crystal	space group	functional	shortest O–neighbor distance in the first coordination shell [Å]	longest O–X distance (X = first-shell neighbor) [Å]
In2CaSiO6	Cc	r²SCAN	1.616	2.568
alpha-O	-	rVV10	1.228	1.228